Calculated properties

Al on Si's site next to a vacancy of C in 3C-SiC (space group F-43m) (3C polytype, charge 0, spin 1/2, about Cs symmetry, nucleus: C with 4 Si at 1.87 to 1.89 Å, 1.87 Å from the atom with the most spin, mean of 2 alike) was studied in DD-PBE0 on HSE06 geometries, where its isotropic ¹³C hyperfine coupling constant equals 15.0 MHz, its ¹³C anisotropic hyperfine parameter b (A∥ = a + 2b) equals 4.20 MHz and its local spin population from Voronoi analysis equals 0.042 electrons.